DFT results

[HSE12] RbKAgSb (Ama2) (remark: doubtful: it includes the strain energy of another functional's geometry): E_mix (ref. Rb₂AgSb and K₂AgSb, both Cmcm) = 4.475 meV/atom
[r²SCAN+D4] K₃RbAg₂Sb₂ (Pm) (remark: doubtful: it includes the strain energy of another functional's geometry): E_mix (ref. Rb₂AgSb and K₂AgSb, both Cmcm) = 3.099 meV/atom